First-principles data

r²SCAN predicts that interstitial S in Cu in Fm-3m (most stable site, S next to 6 Cu) has a lowest of the three local vibrational mode energies of S (host atoms fixed) of 41 meV, a second-lowest of the three local vibrational mode energies of S (host atoms fixed) of 45 meV and a vibrational quantum hν of S in a rigid host (stiffest of three modes) of 45 meV.
r²SCAN predicts that S migration by the interstitial mechanism in Al3Sc in Pm-3m (at the highest saddle for diffusion in three dimensions, S next to 3 Al and 2 Sc) has a lower local-mode energy ħω_⊥ of sulfur transverse to the path (frozen host) of 38 meV and a higher S vibrational frequency ħω normal to the jump path in a rigid host lattice of 59 meV.
r²SCAN gives S migration by the interstitial mechanism in Rh in Fm-3m (at the highest saddle for diffusion in three dimensions, S next to 4 Rh) a lower local-mode energy ħω_⊥ of sulfur transverse to the path (frozen host) of 68 meV and a higher S vibrational frequency ħω normal to the jump path in a rigid host lattice of 68 meV.